Q: What does r²SCAN give for Ca1 Fe1 Y3 (space group No. 221)?
A: The interband part of Im ε(ω) at a photon energy of 3 eV is 11 and the interband part of Im ε(ω) at a photon energy of 5 eV is 3.6.

Task: estimate the r²SCAN result for TcO2F (space group Imma).
Answer: average Bader charge of Tc 2.45 e, average Bader charge of O -0.88 e and average Bader charge of F -0.69 e

Q: What does r²SCAN give for Al4 Ca1 Pt2 (space group No. 62)?
A: The d<sub>NN</sub>(Pt–Al) is 2.53 Å and the d<sub>NN</sub>(Ca–Al) is 3.01 Å.

Task: estimate the r2SCAN+U+rVV10 result for MgCoCl4 (space group P2/m).
Answer: electron band mass 42.00 m₀